DFT results

When HNEtMe adsorbed on bare NiSi(010), in the setting Pnma, whose b is the shortest axis (molecular adsorption, coverage 0.89 nm⁻²) is calculated with r2SCAN+rVV10 (remark: not checked against measurements; the thin slab distorts; the surface is metastable, as it has a lower form), the E_ad (negative values indicate attraction to the surface) is -1.80 eV.
When HfCp2Cl2 adsorbed on Mo(110), with half a layer of O in threefold hollows (2×1) (molecular adsorption, coverage 0.89 nm⁻²) is calculated with rev-vdW-DF2 (remark: not checked against measurements), the E_ad (negative values indicate attraction to the surface) is -1.56 eV.
When AlCl3 adsorbed on the hydroxylated (-111) surface of monoclinic HfO2 carrying 2.3 terminal OH, 2.3 bridging OH and 2.3 H2O per nm² (molecular adsorption, coverage 0.76 nm⁻²) is calculated with RPBE-D3//r2SCAN+rVV10 (remark: not checked against measurements; counts from the monomer, though the vapour can be largely dimers; a bond of the surface opens), the E_ad (negative values indicate attraction to the surface) is -2.26 eV.
When 3-hexyne adsorbed on amorphous SiO2 with 4.1 Si-CH3 per nm² (molecular adsorption, coverage 0.69 nm⁻²) is calculated with RPBE-D3//r2SCAN+rVV10 (remark: not checked against measurements; one small patch, and a learned potential made the glass; at best metastable, as a reacted form is lower in r2SCAN+rVV10), the E_ad (negative values indicate attraction to the surface) is -0.69 eV.